DFT results

formula & space group & functional & calculated electronic band gap [eV] \\
\hline
Co2PdTa4S12 & C2/m, no. 12 & HSE06 hybrid DFT & 0.2 \\
SrFe3Ge2 & P63/mmc, no. 194 & HSE06 hybrid DFT & 0.0 \\
Sr10N5Br4Cl & R-3m, no. 166 & HSE06 hybrid DFT & 2.9 \\
Ba2Cu3O2Se2 & I4/mmm, no. 139 & r2SCAN meta-GGA & 0.0 \\